{"formula": "Cu3O4", "sg": "No. 225", "case": "double counting: following, bands: pbesol, kelvin: 600", "xc": "PBEsol+DMFT at 600 K, paramagnetic", "E_g (DMFT, paramagnetic) [eV]": 0.0, "DFT+DMFT mass enhancement factor": 1.41, "coefficient of the T-linear electronic heat capacity per formula unit in DMFT [mJ/(mol K²)]": 10.6, "largest long-lived local moment of the paramagnet along a single axis from dynamical mean-field theory [μ_B]": 0.15, "maximum DMFT instantaneous local moment √⟨m_z²⟩ [μ_B]": 0.84}
{"formula": "O6RuY2", "sg": "No. 19", "xc": "r2SCAN", "magnetic moment [Bohr magnetons per atom]": 0.22}
{"formula": "Ca2LiMn2P3", "sg": "No. 194", "xc": "r2SCAN", "largest site-resolved magnetic moment [μ_B]": 3.90, "spontaneous magnetization [T]": 0.00, "energy gain of the FM state over the most stable alternative spin configuration [meV per magnetic atom]": -356}
{"formula": "Sb4Sr5V", "sg": "No. 2", "xc": "r2SCAN", "ρ [g/cc]": 4.53, "energy above the lowest-energy combination of other phases [meV/atom]": 67, "E_coh [eV/atom]": 3.44, "total DOS at the Fermi energy [per eV per atom]": 0.09}
{"formula": "Sr4CaFe5O15", "sg": "P4/m", "case": "(130) surface", "xc": "r2SCAN", "surface energy σ [J/m²]": 1.20}
{"formula": "cesium orthotitanate", "sg": "No. 114", "xc": "a learned potential, on a structure that the potential relaxed and DFT didn't", "V_MLIP (MLIP-relaxed geometry, not DFT-relaxed) [A^3/atom]": 24.72, "formation energy from a machine-learning potential on its own relaxed structure without DFT relaxation [eV/atom]": -2.193, "ML-potential decomposition energy (negative if stable, structure relaxed by the potential and not by DFT) [meV/atom]": 47}
{"formula": "MoPt2Ti", "sg": "No. 51", "xc": "r2SCAN", "calculated VBM–CBM gap [eV]": 0.00}
{"formula": "Se4SnY2", "sg": "No. 25", "xc": "r2SCAN+rVV10", "ρ [g/cc]": 5.05, "energy above the lowest-energy combination of other phases [meV/atom]": 79, "E_coh [eV/atom]": 4.90}